PBE+D3(BJ) run on beta-antimony telluride finished: minimum Sb–neighbor distance d_min = 2.883 angstrom